Ge2Sb2Se5 [P-3m1], free-standing 2D crystal, number of layers: 1
functional: DFT-LDA
electron affinity (EA): 4.99 eV

AgSc, thin (110)-oriented layer, ≈7 Å thick, Sc → La substitution at the outermost Sc sites
functional: DFT (PBEsol)
avg. NN distance rNN: 2.889 Å
out-of-plane distance between the outermost atoms: 5.866 Å
substituent–host NN distance in the slab: 3.017 Å